Simulation summary

At the DFT-r2SCAN level, O vacancy with 2 added H atoms near the amorphous Al2O3/amorphous InGaZnO4 interface (d_int = 1.2 Å (in a-Al2O3, from interface #1)) (remark: one site in one model; includes a wider rearrangement of the stack; not checked against measurements) shows a binding energy of 2 H relative to free atoms (positive = bound), in charge state 0 before and after of 3.24 eV.